formula, symmetry, theory, result
SrPt, No. 194, DFT (r2SCAN), "plasma frequency 3.30 eV; vF,rms 5.65 ×10⁵ m/s; product of electrical resistivity ρ and carrier mean free path λ 27.7 ×10⁻¹⁶ Ω m²; minimum plasma frequency 2.36 eV; maximum plasma energy ħω_p 4.63 eV; ρλ along the most favorable axis 14.7 ×10⁻¹⁶ Ω m²"
ordered Ta0.5Nb0.5, No. 11, DFT (r2SCAN), "plasma frequency 7.36 eV; vF,rms 5.36 ×10⁵ m/s; product of electrical resistivity ρ and carrier mean free path λ 5.23 ×10⁻¹⁶ Ω m²; minimum plasma frequency 6.72 eV; maximum plasma energy ħω_p 8.13 eV; ρλ along the most favorable axis 4.35 ×10⁻¹⁶ Ω m²"
Ni2Cu2AuZn2, C2/m, DFT (r2SCAN), "plasma frequency 6.25 eV; vF,rms 6.38 ×10⁵ m/s; product of electrical resistivity ρ and carrier mean free path λ 8.27 ×10⁻¹⁶ Ω m²; minimum plasma frequency 6.10 eV; maximum plasma energy ħω_p 6.52 eV; ρλ along the most favorable axis 7.52 ×10⁻¹⁶ Ω m²"
PdPt2Se4, Fd-3m, DFT (r2SCAN), "plasma frequency 1.39 eV; vF,rms 2.90 ×10⁵ m/s; product of electrical resistivity ρ and carrier mean free path λ 83.6 ×10⁻¹⁶ Ω m²"
LaNiAu, C2/m, DFT (r2SCAN), "plasma frequency 3.22 eV; vF,rms 3.65 ×10⁵ m/s; product of electrical resistivity ρ and carrier mean free path λ 18.9 ×10⁻¹⁶ Ω m²; minimum plasma frequency 3.09 eV; maximum plasma energy ħω_p 3.43 eV; ρλ along the most favorable axis 17.4 ×10⁻¹⁶ Ω m²"
SrSnAs, No. 129, r2SCAN+rVV10, "plasma frequency 4.04 eV; vF,rms 8.00 ×10⁵ m/s; product of electrical resistivity ρ and carrier mean free path λ 27.1 ×10⁻¹⁶ Ω m²; minimum plasma frequency 1.97 eV; maximum plasma energy ħω_p 4.75 eV; ρλ along the most favorable axis 20.7 ×10⁻¹⁶ Ω m²"
MgRuSn2, No. 63, DFT (r2SCAN), "plasma frequency 2.83 eV; vF,rms 5.06 ×10⁵ m/s; product of electrical resistivity ρ and carrier mean free path λ 33.2 ×10⁻¹⁶ Ω m²; minimum plasma frequency 2.46 eV; maximum plasma energy ħω_p 3.16 eV; ρλ along the most favorable axis 27.0 ×10⁻¹⁶ Ω m²"
Ta2Fe3Si, No. 194, DFT (r2SCAN), "plasma frequency 2.42 eV; vF,rms 1.68 ×10⁵ m/s; product of electrical resistivity ρ and carrier mean free path λ 15.2 ×10⁻¹⁶ Ω m²; minimum plasma frequency 2.20 eV; maximum plasma energy ħω_p 2.81 eV; ρλ along the most favorable axis 12.3 ×10⁻¹⁶ Ω m²"